{"formula": "tetragonal Pt4Fe5", "sg": "I4/mmm", "xc": "PET-OMat-S (machine-learned potential)", "bulk modulus [GPa]": 367}
{"formula": "Mg4Pd5Bi", "sg": "P4/mmm", "xc": "DFT (PBEsol)", "bulk modulus [GPa]": 106}
{"formula": "antifluorite dimagnesium silicide", "xc": "vdW-DF", "bulk modulus [GPa]": 53, "expt.": "bulk modulus = 55 GPa (Voigt average from measured stiffnesses)"}
{"formula": "orthorhombic RuNiLaGe2", "sg": "F222", "xc": "r2SCAN meta-GGA", "bulk modulus [GPa]": 117}
{"formula": "orthorhombic Cu3PtY3La", "sg": "Pmm2", "xc": "DFT (PBEsol)", "bulk modulus [GPa]": 76}
{"formula": "tetragonal NiZrGe", "sg": "P4/nmm", "xc": "DFT (PBEsol)", "bulk modulus [GPa]": 159}
{"formula": "tetragonal InAlCuAgTe4", "sg": "I-4", "xc": "r2SCAN meta-GGA", "bulk modulus [GPa]": 49}
{"formula": "orthorhombic K4Cs2IBr5", "sg": "Cmmm", "xc": "PET-OMat-S (machine-learned potential)", "bulk modulus [GPa]": 11}
{"formula": "orthorhombic Ni2Fe", "sg": "Cmcm", "xc": "MACE-MPA-0 (machine-learned potential)", "bulk modulus [GPa]": 193}
{"formula": "chalcopyrite CdGeP2", "sg": "I-42d", "xc": "HSE06 hybrid DFT", "bulk modulus [GPa]": 75}
{"formula": "triclinic SnBe2SiSb2As2", "sg": "P1", "xc": "PET-MAD-S 1.6 (machine-learned potential)", "bulk modulus [GPa]": 62}
{"formula": "monoclinic Al3GaW3Ge2", "sg": "C2", "xc": "DFT (PBEsol)", "bulk modulus [GPa]": 184}
{"formula": "trigonal SnHf2S6", "sg": "P-31m", "xc": "rVV10", "bulk modulus [GPa]": 37}
{"formula": "monoclinic Al4Ni2Co3Ru3", "sg": "P2/m", "xc": "DFT (PBEsol)", "bulk modulus [GPa]": 217}
{"formula": "cubic LuRa2SbO6", "sg": "Fm-3m", "xc": "DFT (PBEsol)", "bulk modulus [GPa]": 143}
{"formula": "monoclinic Cd3ZnY2Mg", "sg": "Cm", "xc": "r2SCAN meta-GGA", "bulk modulus [GPa]": 62}